First-principles data

| crystal | case | theory | remark | result |
|---|---|---|---|---|
| the gas-phase dissociation SiCl2(OtBu)⁻ → SiCl2⁻ + OtBu | - | ωB97M-V//ωB97X-D3(BJ) | not checked against measurements | dissociation energy at 0 K 4.44 eV |
| low-cristobalite SiO<sub>2</sub>(101) with 4.9 single silanol groups per square nanometre | reaction O-AlEt2* → O-AlHEt* + CH2=CH2 (β-hydride elimination; following O-H* + AlEt3 → O-AlEt2* + C2H6; the grafted Al is bonded to one O and one OH of the surface), 1.63 nm² cell | rev-vdW-DF2//r2SCAN+rVV10 | not checked against measurements | reaction energy to the separated products 1.54 eV; reaction energy to separated products at the most favourable site found 1.23 eV; ΔE<sub>r</sub> to the adsorbed product state, prior to desorption 1.35 eV; desorption energy of the gaseous product 0.19 eV |
| a-Al<sub>2</sub>O<sub>3</sub> with an OH site density of 7.2 sites/nm² | reaction O-H* + MoCp2H2 → O-MoH2(C5H5)* + CpH (MoCp2H2 = bis(cyclopentadienyl)dihydridomolybdenum) at a full inhibitor layer of bis(dimethylamino)dimethylsilane (bound by SiMe2(NMe2)2 + H* → SiC4H12N* + C2H7N; 1.8 per nm²), less one molecule per cell,, 1.11 nm² cell | rev-vdW-DF2//r2SCAN+rVV10 | not checked against measurements; one patch of a glass that a learned potential made; the slab has a lower form | transition-state energy referenced to the reactants at infinite separation 0.90 eV; reaction barrier from the adsorbed state 1.93 eV; increase in TS energy caused by the inhibitor, relative to the uninhibited surface, each at its best site 0.26 eV; energy change of reaction from isolated reactants to adsorbed products 0.37 eV; overall reaction energy, separated reactants to separated products 0.79 eV |
| bare Cu(111) | reaction [C5H9O2]* + HfCp(NMe2)3 → NMe2* + [C5H9O2]Hf(C5H5)(NMe2)2* (HfCp(NMe2)3 = (cyclopentadienyl)tris(dimethylamido)hafnium) at a full inhibitor layer of pivalic acid (bound by tBuCOOH → C5H9O2* + ½ H2; 3.4 per nm²), 1.48 nm² cell | r2SCAN+rVV10 | not checked against measurements; a surface atom is drawn up, over an unknown barrier | energy change of reaction from isolated reactants to adsorbed products -0.08 eV |
| gas-phase ion-pair formation e⁻ + HfCl(OMe)3 → Hf(OMe)3⁺ + Cl⁻ + e⁻ | - | B2GP-PLYP-D3(BJ)//ωB97X-D3(BJ) | not checked against measurements | E<sub>th</sub> (thermochemical, 0 K) 7.83 eV |
| monoclinic hafnium(IV) oxide | defect pair of a carbon substitutional on oxygen and a silicon substitutional on hafnium (C<sub>O</sub>–Si<sub>Hf</sub>), charge +3, spin 1/2, on the O site with 3 Hf at a mean 2.08 Å, about C1 symmetry, nucleus: C with 2 O at 1.33 to 1.38 Å, 1 Si at 1.84 Å and 1 Hf at 2.71 Å, part of the defect and with the most spin | DD-PBE0 on HSE06 geometries | - | ¹³C isotropic hyperfine parameter a<sub>iso</sub> 118 MHz; axial component b of the carbon-13 hyperfine tensor (A∥ = a + 2b) 54.7 MHz; local spin population from Voronoi analysis 0.563 electrons |
| Mo_ad on free-standing ML 2H-MoTe<sub>2</sub> | - | HSE06 | the defect holds the carrier little better than the perfect sheet does; the same atoms are lower as another defect; a charge is only barely stable; such values missed their lab check | acceptor ionization energy (0/-1) 1.49 eV; charge-state transition level (0/-1) under the CBM 0.08 eV; (0/-1) charge transition level relative to the vacuum level -3.73 eV |
| elementary step CH<sub>3</sub>C(CH<sub>3</sub>)OH* + * → CH<sub>3</sub>C(CH<sub>3</sub>)O* + H* on W(110) | - | harmonic transition-state theory on RPBE//rev-vdW-DF2 | - | log10 of the rate constant of the forward reaction in s⁻¹ at 200 °C 8.2; log10 of the rate constant of the forward reaction in s⁻¹ at 300 °C 9.1; log10 of the rate constant of the forward reaction in s⁻¹ at 400 °C 9.7; log10(k<sub>rev</sub>/s⁻¹) at 300 °C, per site at unit coverages -2.9 |
| gaseous MgClBr⁺ | doublet, cation of: bromochloromagnesium | ωB97X-D3(BJ) | - | ω_1 (harmonic, 3 modes in ascending order) 148 cm^-1; ω_2 (harmonic, 3 modes in ascending order) 326 cm^-1; ω_3 (harmonic, 3 modes in ascending order) 477 cm^-1 |
| B replacing Si at the (112)[1-10] STGB in C11b MoSi<sub>2</sub> | substituting on the most compressed Si site, one solute atom per 0.82 nm² | r2SCAN | not checked against measurements | E<sub>seg</sub> relative to a substitutional site in bulk MoSi<sub>2</sub> (negative if bound) -0.34 eV |
| SiGe (F-43m) at a substitutional Sb doping level of 7.3×10²⁰ cm⁻³ (Ge-site dopant fraction x = 3.12%) | ordered alloy, periodic array of neutral dopants, at the undoped r2SCAN lattice, no spin-orbit coupling | TASK on r2SCAN geometries | not checked against measurements | E<sub>F</sub> − E<sub>C</sub> (rigid-band approximation, undoped host at the same electron concentration) 0.237 eV; DOS(E<sub>F</sub>) of the pristine host under equivalent rigid-band electron doping 4.6e+21 per eV per cm³ |
| organosilicate glass (SiCOH) in porous form (methyl:Si = 2:3, cell formula Si<sub>27</sub>C<sub>18</sub>O<sub>45</sub>H<sub>54</sub>) | reaction Si-O + H2 → Si-H + H-O of one molecule with one Si-O bond, at one 1.64 Å bond picked for a low transition state and for a low product, with the attacked Si bonded to 3 O and 1 C, and the leaving O to 2 Si at an angle of 128° to the bond | PBE0-D3(BJ) on r2SCAN+rVV10 geometries | barely checked against measurements; the glass is a bond-switching model; probably about 0.2 eV too low, to judge by coupled cluster on molecules | reaction barrier measured from the free molecule and the empty glass 2.45 eV; activation energy E<sub>a</sub> from the lowest-energy pre-reaction state at the bond 2.40 eV |
| aqueous conversion of [Ni(NO3)3(H2O)3]⁻ (octahedral, triplet, ligand bound by 3 O) to [Ni(NO3)3(H2O)2]⁻ (octahedral, triplet, ligand bound by 4 O) | balanced by liquid water; ligand, in any protonation state: nitrate | LC-ωPBE-D3(BJ)/SMD//B3LYP-D4 with no outer waters | not checked against measurements | ΔG⦵ at 25 °C -0.4 kJ/mol |
| gas-phase dissociative ionization e⁻ + LaCl2(SMe) → LaCl2 + SMe⁺ + 2 e⁻ | - | CCSD(T)//ωB97X-D3(BJ) | not checked against measurements | E<sub>th</sub> (thermochemical, 0 K) 12.96 eV |
| amorphous In-Ga-Zn oxide (In:Ga:Zn = 4:2:3) | O atom (bonded to 2 In, 1 Ga and 1 Zn; 3.96 Å from the defect) at an O vacancy holding two H (charge 0; as two H on metals; the missing O was bonded to 3 In; nearest metals In at 1.9 Å, In at 2.2 Å, In at 2.3 Å, Zn at 2.9 Å and Zn at 3.2 Å) | LAK on r2SCAN geometries | such values missed their lab check; a learned potential made the glass | ¹⁷O quadrupolar coupling constant C_Q 2.28 MHz |
| a free-standing (101) film of 8 cation layers cut from polar orthorhombic (Pca21) Hf0.5Zr0.5O2 | polar axis c, Hf and Zr in alternate planes, with 1 H2O taken up on each face and 1 × (H⁺ taken off on the positive face and H⁺ added on the negative face) per 37 Å² cell | r2SCAN+rVV10 | not checked against measurements | layer-averaged bond length for cation layer 1 (layer 1 at the positive polar face) 2.075 angstrom; layer-averaged bond length for cation layer 2 (layer 1 at the positive polar face) 2.169 angstrom; layer-averaged bond length for cation layer 3 (layer 1 at the positive polar face) 2.152 angstrom; layer-averaged bond length for cation layer 4 (layer 1 at the positive polar face) 2.142 angstrom; layer-averaged bond length for cation layer 5 (layer 1 at the positive polar face) 2.141 angstrom; layer-averaged bond length for cation layer 6 (layer 1 at the positive polar face) 2.139 angstrom |